Computed values

We ran r2SCAN on r2SCAN+rVV10 geometries on a free-standing (101) film of 6 cation layers cut from tetragonal (P42/nmc) ZrO2 (indexed on a 3.6 × 3.6 × 5.2 Å cell, bare, doped with 2 Ga for Zr and 1 O vacancy per 45 Å² cell, dopants in the outermost cation layer) (remark: the same calculation in r2SCAN+rVV10 missed its lab check; the doped film is only metastable with the dopants in the middle) and found that its Ga segregation energy relative to the film center, negative when favorable is -0.640 eV per Ga.
When a (0001) slab in vacuum with 7 cation layers cleaved from bulk wurtzite ZnO (space group P6_3mc) (2×2 cell, with 2 × (OH⁻ added on the positive face and H⁺ added on the negative face), doped with 1 Ga for Zn and 1 N for O per 36 Å² cell, dopants in the outermost cation layer at the polarization's negative face) is calculated with r2SCAN on r2SCAN+rVV10 geometries (remark: the same calculation in r2SCAN+rVV10 missed its lab check), the Ga segregation energy relative to the film center, negative when favorable is -1.285 eV per Ga.